Simulation summary

Ag2Ga2SeTe3 (C2) by LAK (remark: doubtful: it includes the strain energy of another functional's geometry) → ΔEf -0.42 eV/atom